InGaZnO4 in the amorphous state, O atom (bonded to 2 In and 1 Ga at 1.82 to 2.20 Å), defect-free, quenched sample 2; LAK on r²SCAN geometries (remark: such values missed their lab check; a learned potential made the glass); ¹⁷O quadrupole coupling constant (C_Q): 4.29 MHz